rocksalt aluminum nitride, (110) surface, film 5.7 angstroms in thickness
functional: PBE+D4
remark: doubtful: it includes the strain energy of another functional's geometry
surface energy: 3.6 J/m²

Mg3ICl5 [P31m], neutral Cu interstitial, 27-atom cell
functional: r2SCAN+D3(BJ)
net spin moment of the cell: 1 μB
largest spin moment on one atom: 0.257 μB

TaSnS$_{4}$ (tantalum tin sulfide), 2D sheet
functional: WC
density of states within about 0.4 eV of the Fermi level: 0.327 states/eV per atom

intermetallic CaGa [No. 63]
functional: PW91
calculated band gap: 0.0 eV

Nb2O5 [Pmmn], (010) surface, 19.3 Å film
functional: SevenNet-0+D3(BJ) (machine-learned potential)
surface energy: 0.8 J/m²

MgZnO$_{2}$ (magnesium zinc oxide) [No. 166], F incorporated on the O sublattice (F$_{\mathrm{O}}$), 1/14 substitution
functional: DFT (PBEsol)
lattice constant a: 3.034 Å
lattice constant c: 14.79 Å
mean distance from the doped site to its 6 nearest neighbours: 2.258 Å
change in volume per atom: 3.120 %

L10 PtZn [P4/mmm]
functional: DFT (LDA)
density of states within about 0.2 eV of the Fermi level: 0.224 states/eV per atom
mean Fermi velocity: 11.15 10⁵ m/s

Ca$_{3}$PbF$_{8}$ (calcium lead fluoride) [No. 221], Cl incorporated on the F sublattice (Cl$_{\mathrm{F}}$), 1/16 substitution
functional: DFT (PBE)
substitution energy: 3.2 eV